Simulation summary

| Formula | Space group | Theory | Result |
|---|---|---|---|
| Co$_3$Al$_3$Si$_4$ | Im-3m, cubic | r²SCAN | electrical resistivity due to phonon scattering at 300 K in the direction of highest conductivity (r²SCAN plus any spin-orbit coupling correction) 30.43 μΩ cm |
| BSF | P6$_3$mc, hexagonal | r2SCAN+rVV10 | computed energy band gap 4.22 eV |